tetragonal spinel copper(II) chromite by r²SCAN+U => energy gain ΔE of the lowest spin order identified, collinear or noncollinear, vs. the candidate's own order 5.7 meV per magnetic atom, angle between the closest noncollinear magnetic moments 112 deg, energy gain of noncoplanar order over the lowest coplanar or collinear state 0.0 meV per magnetic atom, energy of the FM state above the lowest magnetic order (collinear or noncollinear) 95 meV per magnetic atom